Calculated properties

With DFT-PBE, we obtain for GeSi2N4 in Pm (+2.25% shear strain between [001] and [010]) a calculated lowest direct band-gap energy E$_{dir}$ of 4.018 eV.